Task: estimate the rev-vdW-DF2//r²SCAN+rVV10 result for the reaction O-H* + HfCpCl3 → O-Hf(C5H5)Cl2* + HCl (HfCpCl3 = trichloro(cyclopentadienyl)hafnium) at a full inhibitor layer of aniline (bound by aniline + OH* → C6H6N* + H2O; 4.2 per nm²), less one molecule per cell, on amorphous HfO2 with 6.7 OH per nm² (1.19 nm² cell) (remark: not checked against measurements; one patch of a glass that a learned potential made; other bonds change too).
Answer: reaction energy (from the separated reactants to the separated products) 0.59 eV